Simulation summary

Compound  Symmetry  Case  Theory  DOS within ~0.2 eV of EF [states/eV per atom]
Nb10C7  C2/m  (110) surface, 9.7 Å film  HSE  0.365